{"compound": "Li2PtCl6", "space_group": "Fm-3m", "method": "DFT (LDA)", "ΔH_f [eV/atom]": -1.1}
{"compound": "Hg2Sn2STe3", "space_group": "Pmmm", "method": "DFT-r2SCAN", "ΔH_f [eV/atom]": -0.2}